Compound & Space group & Functional & Atomic volume [Å³ per atom] \\
\hline
Cu4Rh & I4/m & r2SCAN & 12.0 \\